| Compound | Symmetry | Case | Theory | Remark | Electron affinity [eV] |
|---|---|---|---|---|---|
| Nb3SBr7 | P3m1 | sheet, 3 layers | HSE06+D3(BJ) | doubtful: the run may have ended in a false, metastable or unconverged electronic or spin state | 6.34 |